CePdCuSi₂ [No. 119]
functional: r²SCAN
energy of formation: -0.8 eV/atom

MnAl₂Si [No. 102]
functional: r²SCAN
energy of formation: -0.1 eV/atom

Nb₃S₅ [No. 1]
functional: r²SCAN
energy of formation: -1.3 eV/atom

Cs₇TlPd₄I₂₄ [No. 121]
functional: HSEsol
energy of formation: -0.8 eV/atom

HoSc2Fe9 [R-3m]
functional: r²SCAN
energy of formation: -0.1 eV/atom

PbY2Te4 [Pnma]
functional: r2SCAN+rVV10
energy of formation: -1.3 eV/atom

LiCr₂B₆ [No. 191]
functional: PBEsol
energy of formation: -0.4 eV/atom

Ti₂MoHg [No. 225]
functional: r²SCAN
energy of formation: -0.1 eV/atom

RaMo₃Te₃ [No. 176]
functional: r2SCAN+rVV10
energy of formation: -0.7 eV/atom

Er₂C₂Te [No. 15]
functional: r2SCAN+rVV10
energy of formation: -0.9 eV/atom

ZnPt₃O₆ [No. 65]
functional: r²SCAN
energy of formation: -0.9 eV/atom

ScGeO [P4/nmm]
functional: r2SCAN+rVV10
energy of formation: -2.3 eV/atom

Sn₈Po(CN)(SCN)₇F₈ [No. 8]
functional: r2SCAN+rVV10
energy of formation: -0.6 eV/atom

Ba3Ti2O6 [I4/mmm]
functional: r²SCAN
energy of formation: -3.1 eV/atom

Zr₃Sb [No. 223]
functional: r2SCAN+rVV10
energy of formation: -0.5 eV/atom

Ir₄CuB₃ [No. 47]
functional: r²SCAN
energy of formation: -0.2 eV/atom

Ga₄GeSb₂Te [No. 82]
functional: r2SCAN+rVV10
energy of formation: -0.2 eV/atom

SrNi₄P₃ [No. 123]
functional: r²SCAN
energy of formation: -0.7 eV/atom

V₂AlB₆ [No. 191]
functional: r²SCAN
energy of formation: -0.5 eV/atom

Y₂GaTe [No. 194]
functional: r2SCAN+rVV10
energy of formation: -1.0 eV/atom

SrCa₃V₄O₁₂ [No. 6]
functional: r2SCAN+U
energy of formation: -2.9 eV/atom

Cs3Mo15Te17 [P63/m]
functional: r2SCAN+rVV10
energy of formation: -0.5 eV/atom

Nd₃Ni₂Ga₃ [No. 63]
functional: r²SCAN
energy of formation: -0.6 eV/atom

SrInAs [P4/nmm]
functional: r²SCAN
energy of formation: -0.9 eV/atom